Ag3Mg2BiO6 in C2/m | DFT (PBEsol) | volume per atom: 13.5 Å³/atom
GaAg3 in Pm-3m | HSE06 hybrid DFT | volume per atom: 17.3 Å³/atom
Cr3Si-type Mo3Sn | DFT-LDA | volume per atom: 16.1 Å³/atom
Cs2K2ZnP2 in R-3m | DFT (PBEsol) | volume per atom: 37.2 Å³/atom
wurtzite BeTe in P63mc | SCAN+rVV10 | volume per atom: 22.3 Å³/atom
BaSrFe2O6 in Fm-3m | DFT (PBEsol) | volume per atom: 11.3 Å³/atom
CsK2Nb3O9 in P3m1 | PET-OMat-S (machine-learned potential) | volume per atom: 14.4 Å³/atom
HfAu5Al4 in P4/mmm | HSE06 hybrid DFT | volume per atom: 16.8 Å³/atom
Ba3HfTi2O9 in P-3m1 | mBEEF | volume per atom: 13.3 Å³/atom
NbMoPd in P4/nmm, ε_biax = +1% in the (001) plane | r2SCAN meta-GGA | volume per atom: 16.3 Å³/atom
PtN2O2 in R-3m, under 2 GPa pressure | SevenNet-l3i5+D3(BJ) (machine-learned potential) | volume per atom: 14.6 Å³/atom
Al3InPAs3 in Cm | DFT (PBEsol) | volume per atom: 18.6 Å³/atom
CoPt2Ni in P4/mmm | HISS (remark: doubtful) | volume per atom: 13.7 Å³/atom
Cd3ZnTe4 in Amm2, -3% uniaxial strain along [100] | bond-order (force field) | volume per atom: 31.9 Å³/atom
CaInSnH in P3m1 | HISS | volume per atom: 23.1 Å³/atom
La3LuO6 in P3m1 | r2SCAN meta-GGA | volume per atom: 15.5 Å³/atom